First-principles data

Q: What does CCSD(T)-corrected RPA+rSE//r2SCAN+rVV10 give for SiH4 adsorbed on F-terminated Si(111), with one F on each top Si atom (molecular adsorption, coverage 0.87 nm⁻²) (remark: not checked against measurements; an idealized termination)?
A: The adsorption energy (negative if bound) is -0.13 eV.

Task: estimate the RPBE//rev-vdW-DF2 result for CH3CH* → CH3* + CH* on W(110).
Answer: activation barrier from the adsorbed reactant 0.87 eV

Task: estimate the r2SCAN result for hexagonal Ru [P63/mmc, No. 194] (compressed along the [0001] axis, cell otherwise free to relax).
Answer: stiffness of the softest long-wavelength acoustic wave (at 14% compressive strain) 38.8 GPa

Task: estimate the DLPNO-CCSD(T)/CBS//B3LYP-D4 plus ωB97M-V/SMD solvation result for H3O⁺-assisted hydrolysis of Si(CH3)3–OSiH3 (a cluster mimicking low-k organosilica) at the Si–O bond in water (3 extra explicit H2O, [etchant] = 1 M, direct route, no adduct) (remark: this method missed its lab check; the change with temperature is unreliable; probably too high, as the hydronium must stay beside the bond).
Answer: log10 of the Eyring rate per bond in s⁻¹ (80 °C, 1 mol/L of etchant) -3.2 and log10 of the Eyring rate per bond in s⁻¹ (160 °C, 1 mol/L of etchant) -1.6